DFT results

| Compound | Symmetry | Functional | Result | measured |
|---|---|---|---|---|
| Ba2CaSe3 | P-3m1, #164 | PET-OMat-S (machine-learned potential) | volume 34 Å³ per atom | - |
| D022 TaAl3 | - | PBEsol | energy of formation -0.3 eV per atom | formation enthalpy = -95.3 kJ/mol (298 K, Knudsen effusion mass spectrometry) |